hexagonal Ru (No. 194), C-N interstitial pair, 96-site supercell, 4.29 Å apart, sharing no host neighbours, C beside 6 Ru, N beside 6 Ru by DFT (r2SCAN) → excess relaxation volume of the pair over the two separated defects combined 0.2 Å³, maximum host-atom displacement 0.13 Å, partial charge on carbon from Bader analysis -0.84 e, shortest carbon-ruthenium distance 2.00 Å, partial charge on nitrogen from Bader analysis -1.09 e, shortest nitrogen-ruthenium distance 2.01 Å
cubic Mo (No. 229), interstitial-substitutional B-F pair, with F replacing Mo and displaced from the ideal lattice site,, 108-site supercell, 2.26 Å apart, sharing no host neighbours, B beside 5 Mo, F beside 5 Mo by DFT (r2SCAN) → excess relaxation volume of the pair over the two separated defects combined -6.0 Å³, maximum host-atom displacement 0.18 Å, partial charge on boron from Bader analysis -0.73 e, shortest boron-molybdenum distance 2.24 Å, partial charge on fluorine from Bader analysis -0.81 e, shortest fluorine-molybdenum distance 2.10 Å